formula & symmetry & case & theory & remark & result \\
\hline
BaGe₄O₉ & P321, no. 150 & - & r2SCAN & - & nearest neighbours (Ge–O) 1.74 Å; nearest neighbours (Ba–O) 2.73 Å \\
ordered Hf₀.₅Zr₀.₅O₂ & Pc, no. 7 & complex of magnesium incorporated on the hafnium sublattice and titanium incorporated on the hafnium sublattice, long-range-ordered alloy & HSE06 & the host may rearrange around Mg_Hf–Ti_Hf(+1) & transition level above valence band (+1/0) 0.78 eV; transition level below conduction band (+1/0) 4.81 eV \\